First-principles data

hexagonal cadmium sulphide [P6₃mc], on the lattice of CdSe
functional: GGA-PBE
calculated band gap E_g: 0.8 eV
experiment: unstrained CdS (hexagonal, P63mc): band gap 2.42 eV

monoclinic HfPtS₄ [P2/m]
functional: HSE06
calculated band gap E_g: 1.4 eV

tetragonal S₄TiZr [P4̄m2], at 4 GPa
functional: r²SCAN
volume per atom: 19 Å^3/atom

trigonal Ge₃Sn [P3m1]
functional: GGA-PBE
volume per atom: 27 Å^3/atom

cubic nickel [Fm3̄m]
functional: r²SCAN
net magnetic moment μ: 0.7 Bohr magnetons per atom
experiment: saturation moment per atom 0.6 μB (bulk)

trigonal AlInN₂ [P3m1], P3m1 order with 12% unlike pairs
functional: PBE+D3(BJ)
remark: doubtful: the gap is so narrow that the bands may be crossed or inverted
calculated band gap E_g: 0.0 eV
experiment: Al0.5In0.5N (alloy, wurtzite, P63mc): optical gap 2.56 eV (film, sputtered on sapphire, degenerate n-type 10^20-10^21 cm-3, Burstein-Moss shifted)

monoclinic GeSiW [C2/m]
functional: GGA-PBE
remark: doubtful
density of states N(E) averaged over approximately E_F ± 0.2 eV: 0.149 states/eV per atom

hcp magnesium metal
functional: GGA-PBE
remark: without LO-TO splitting
highest optical phonon frequency at Γ: 250 1/cm
experiment: highest zone-centre phonon 7.23 THz, or 241 cm⁻¹ (hcp, 290 K, Γ3+ mode, from force-constant fit to measured phonon data)